crystal	space group	case	theory	net magnetic moment [μB/atom]
Fe2Rh3Ge	P-3m1	on the lattice of Fe2Co3Ge	r²SCAN-L	1.24